Q: What does r2SCAN+rVV10 give for P6/mmm ThNi2(10-10) on Pm-3m CsPbF3(110), fit 2?
A: The minimum distance across the interface d_min is 2.18 Å and the interface dipole (ID) is -0.912 eV.

Q: What does r2SCAN+rVV10 give for Re(0001) (P63/mmc) on a RbLaO2(0001) (R-3m) substrate?
A: The minimum distance across the interface d_min is 3.49 Å and the interface dipole (ID) is 3.15 eV.

Q: What does r2SCAN+rVV10 give for P4/mmm FePd(100) on R-3m Th3N4(0001)?
A: The minimum distance across the interface d_min is 1.99 Å and the interface dipole (ID) is 1.16 eV.

Q: What does r2SCAN+rVV10 give for P63/mcm Ti5Si3(10-10) on Pnma Ba3GeO(010)?
A: The minimum distance across the interface d_min is 1.83 Å and the interface dipole (ID) is 1.93 eV.

Task: estimate the r2SCAN+rVV10 result for NdTe(100) (Fm-3m) on a WSe2(0001) (P63/mmc) substrate.
Answer: minimum distance across the interface d_min 3.33 Å and interface dipole (ID) -0.958 eV

Task: estimate the r2SCAN+rVV10 result for SrSe(100) (Fm-3m) on a SiO2(110) (I-42d) substrate, coincidence cell 2.
Answer: minimum distance across the interface d_min 2.22 Å

Q: What does r2SCAN+rVV10 give for Ag(111) (Fm-3m) on a RbSmSe2(0001) (R-3m) substrate?
A: The minimum distance across the interface d_min is 3.40 Å and the interface dipole (ID) is 2.51 eV.

Task: estimate the r2SCAN+rVV10 result for SiTe2(0001) (P-3m1) on a BaNiO3(10-10) (P63/mmc) substrate.
Answer: minimum distance across the interface d_min 3.48 Å and interface dipole (ID) 0.816 eV

Q: What does r2SCAN+rVV10 give for Pm-3m ThTe(110) on R-3m RbSmO2(10-14)?
A: The minimum distance across the interface d_min is 2.24 Å and the interface dipole (ID) is 2.49 eV.

Q: What does r2SCAN+rVV10 give for Pnma NiSi(111) on P4/nmm NaMgAs(001)?
A: The minimum distance across the interface d_min is 2.38 Å and the interface dipole (ID) is 2.24 eV.

Q: What does r2SCAN+rVV10 give for Sr(10-11) (P63/mmc) on a RuAl2(001) (Fddd) substrate?
A: The minimum distance across the interface d_min is 2.83 Å and the interface dipole (ID) is -2.08 eV.

Q: What does r2SCAN+rVV10 give for Nb(100) (Im-3m) on a GeTe(100) (Fm-3m) substrate?
A: The minimum distance across the interface d_min is 2.51 Å and the interface dipole (ID) is -0.856 eV.

Q: What does r2SCAN+rVV10 give for Fm-3m Pt(111) on Fd-3m C(110), fit 3?
A: The minimum distance across the interface d_min is 2.06 Å.

Task: estimate the r2SCAN+rVV10 result for Si2N2O(010) (Cmc21) on a Si(111) (Fd-3m) substrate.
Answer: minimum distance across the interface d_min 1.77 Å

Task: estimate the r2SCAN+rVV10 result for Ag(100) (Fm-3m) on a CsPbCl3(100) (Pm-3m) substrate.
Answer: minimum distance across the interface d_min 2.85 Å and interface dipole (ID) 0.354 eV

Task: estimate the r2SCAN+rVV10 result for P63/mmc Ti2AlN(0001) on R-3m Ba3V2O8(0001).
Answer: minimum distance across the interface d_min 2.03 Å and interface dipole (ID) 4.36 eV

Q: What does r2SCAN+rVV10 give for Ta(110) (Im-3m) on an Al2O3(100) (C2/m) substrate?
A: The minimum distance across the interface d_min is 2.30 Å and the interface dipole (ID) is 1.85 eV.

Q: What does r2SCAN+rVV10 give for NbAs(101) (I41md) on a CaSnF6(01-12) (R-3) substrate?
A: The minimum distance across the interface d_min is 2.19 Å and the interface dipole (ID) is -0.114 eV.

Q: What does r2SCAN+rVV10 give for I4/mcm Zr2Ni(110) on Fd-3m LaNi2(111)?
A: The minimum distance across the interface d_min is 2.47 Å and the work function difference (film minus the substrate) is 0.155 eV.

Q: What does r2SCAN+rVV10 give for Sn(100) (I41/amd) on a Ta2O5(111) (C2/c) substrate, coincidence cell 3?
A: The minimum distance across the interface d_min is 2.15 Å and the interface dipole (ID) is -0.295 eV.

Task: estimate the r2SCAN+rVV10 result for WN(0001) (P-6m2) on a CaF2(111) (Fm-3m) substrate.
Answer: minimum distance across the interface d_min 2.15 Å and interface dipole (ID) 1.75 eV

Task: estimate the r2SCAN+rVV10 result for Fm-3m LaSe(100) on F-43m InP(110).
Answer: minimum distance across the interface d_min 2.93 Å and interface dipole (ID) -2.08 eV

Task: estimate the r2SCAN+rVV10 result for Ti(0001) (P63/mmc) on a Ba3V2O8(0001) (R-3m) substrate.
Answer: minimum distance across the interface d_min 1.98 Å and interface dipole (ID) 4.16 eV

Q: What does r2SCAN+rVV10 give for AuZn(110) (Pm-3m) on a CdZnTe2(100) (P-4m2) [zincblende (110)] substrate?
A: The minimum distance across the interface d_min is 2.70 Å and the interface dipole (ID) is 0.293 eV.